Simulation summary

r²SCAN predicts that AlMo4S8 (F-43m, #216) has a mean Bader charge (Al) of 2.33 e, a mean Bader charge (Mo) of 1.28 e and a mean Bader charge (S) of -0.93 e. r2SCAN+U+rVV10 gives K2MnBr4Cl2 (C2/m) a hole mass (along b) of 0.71 m_e, a hole mass (along c) of 0.86 m_e and a hole mass (normal to the bc plane) of 34 m_e.